Calculated properties

r²SCAN predicts that orthorhombic ordered Mg1.5Zn0.5Sn (Ibam) has a CIELAB lightness L* of 86, a CIELAB a* of -4, a b* coordinate in CIELAB colour space of -3 and a C* value in CIELAB color space of 5.

r²SCAN gives tetragonal Ti4TaGe3 (I4/mcm) a wavelength of the dip in R(λ) of 550 nm and a reflectance at the local minimum of the reflection spectrum of 45 %.

r2SCAN+U+rVV10 gives monoclinic Tl2CoBr4 (P2_1/m) a ΔHf of -0.83 eV per atom.

r2SCAN+rVV10 gives orthorhombic C11H6Li2N6O (Ima2) an electron effective mass along [100] of 2.2 m_e, an electron effective mass along c of 20 m_e and a me* along b of 29 m_e.

r2SCAN+rVV10 gives triclinic BaHfSe3 (P-1) a splitting of the top two valence bands of 0.01 eV.

r2SCAN+rVV10 gives CrAsSe3 (Pnma) an elastic stiffness C11 of 53.6 GPa, an elastic stiffness C12 of 32.1 GPa, an elastic stiffness C13 of 19.7 GPa, an elastic stiffness C22 of 112 GPa, an elastic stiffness C23 of 19.0 GPa and an elastic stiffness C33 of 36.5 GPa.

r²SCAN predicts that Ti5Pd9P7 (Amm2) has a Ti 3d electron count per atom (filled states) of 2.9, a Ti 3d-band center vs. EF (occupied states) of -2.33 eV, a Pd 4d electron count per atom (filled states) of 9.2, a Pd 4d-band center vs. EF (occupied states) of -3.83 eV, a P 3p electron count per atom (filled states) of 3.8 and a P 3p-band center vs. EF (occupied states) of -4.76 eV.

r2SCAN+U shifted to the HSE06 gap predicts that triclinic MgFe3Cr2V(PO4)6 (P1) has a refractive index n for 589 nm light polarised at 48° to the c axis of 1.54, a RI at 589 nm (vibration direction 24° from a) of 1.76 and a n (λ = 589 nm, E at 42° to b) of 1.79.

r²SCAN gives Sc4CoAu (C2/c) a Sc 3d electron count per atom (filled states) of 1.9, a Sc 3d-band center vs. EF (occupied states) of -1.45 eV, a Co 3d electron count per atom (filled states) of 8.0, a Co 3d-band center vs. EF (occupied states) of -1.92 eV, an Au 5d electron count per atom (filled states) of 9.5 and an Au 5d-band center vs. EF (occupied states) of -5.17 eV.

r²SCAN gives tetragonal Sc2Ga2Al (P4/mbm) an unscreened plasma frequency of 3.83 eV, a r.m.s. Fermi speed of 4.60 ×10⁵ m/s, a resistivity–mean free path product (ρλ) of 16.3 ×10⁻¹⁶ Ω m², a minimum plasma frequency of 3.60 eV, an ωp,max of 3.94 eV and a resistivity–mean free path product along the best axis of 15.8 ×10⁻¹⁶ Ω m².

r²SCAN predicts that tetragonal Au6AlBi (P4/mmm) has an unscreened plasma frequency of 5.18 eV, a r.m.s. Fermi speed of 7.97 ×10⁵ m/s, a resistivity–mean free path product (ρλ) of 15.9 ×10⁻¹⁶ Ω m², a minimum plasma frequency of 5.01 eV, an ωp,max of 5.27 eV and a resistivity–mean free path product along the best axis of 15.2 ×10⁻¹⁶ Ω m².

r²SCAN predicts that cubic Zr3AgO (Pm-3m) has an unscreened plasma frequency of 3.67 eV, a r.m.s. Fermi speed of 3.39 ×10⁵ m/s, a resistivity–mean free path product (ρλ) of 13.7 ×10⁻¹⁶ Ω m² and a current spin polarisation P of -24 %.

r²SCAN gives orthorhombic Mn3PdP2 (Pmc2_1) an elastic stiffness C44 of 50.5 GPa, an elastic stiffness C55 of 47.1 GPa and an elastic stiffness C66 of 48.3 GPa.

r²SCAN predicts that hexagonal Hf4BiAsP2 (P-6m2) has a CIELAB lightness L* of 74, a CIELAB a* of -1, a b* coordinate in CIELAB colour space of 0.00 and a C* value in CIELAB color space of 1.

r2SCAN+rVV10 shifted to the HSE06 gap predicts that RbPSeS2 (Immm) has a long-wavelength refractive index of 2.19, an electronic part of the relative permittivity (εel) of 4.78, a refractive index at 589 nm of 2.35, an optical anisotropy Δn in the long-wavelength limit of 0.179, a double refraction for 589 nm light of 0.208 and a direct absorption onset at α = 1 μm⁻¹ of 2.51 eV.

r²SCAN gives tetragonal Mg2PdGa8 (P4/mmm) a real part of the dielectric function at 633 nm of -33 and a dielectric loss factor ε″ at 633 nm wavelength of 30.

As measured, FeH (ε' (double hcp), P63/mmc) has a saturation moment per atom of 1.1 μB (0 K, approximate, x about 1). r²SCAN predicts that dhcp FeH (P63/mmc) has a magnetization of 2.20 T and a spin polarisation at the Fermi level of -66 %.

r²SCAN gives orthorhombic SrAg7Zn5 (Imm2) a bandwidth of hyperbolic dispersion of 0.00 eV and a mean imaginary dielectric constant ε₂ due to interband transitions at wavelengths of 800 to 2500 nm of 49.

r2SCAN+U predicts that K2NaFeF6 (Fm-3m) has an average Bader volume per K atom of 19.0 Å^3, an average Bader volume per Na atom of 7.3 Å^3, an average Bader volume per Fe atom of 7.0 Å^3 and an average Bader volume per F atom of 15.0 Å^3.

r2SCAN+rVV10 predicts that trigonal ordered Rb0.5Na0.5GeAs (P3m1) has a mean atomic volume of 25.7 Å^3/atom.

r²SCAN predicts that orthorhombic Sr4Pd3Ga (Pmm2) has a DOS at EF of 0.38 per eV per atom.

r²SCAN gives tetragonal Mg2TiFeRh4 (P4/mmm) a magnetization of 0.44 T and a spin polarisation at the Fermi level of 11 %.

r2SCAN+rVV10 shifted to the HSE06 gap predicts that triclinic C18H26Mo4N6O14 (P-1) has a RI at 589 nm (vibration direction 28° from a) of 1.83, a n (λ = 589 nm, E at 39° to b) of 1.90 and a refractive index n for 589 nm light polarised at 31° to the c axis of 1.99.

r²SCAN predicts that rhombohedral CaNiIr2Al4 (R-3m) has a CIELAB lightness L* of 79, a CIELAB a* of 0.00, a b* coordinate in CIELAB colour space of 10 and a C* value in CIELAB color space of 10.